Computed values

[DFT (r2SCAN)] Ca2AgPb (Amm2): density of states within about 0.2 eV of the Fermi level = 0.378 states/eV per atom, mean Fermi velocity = 4.856 10⁵ m/s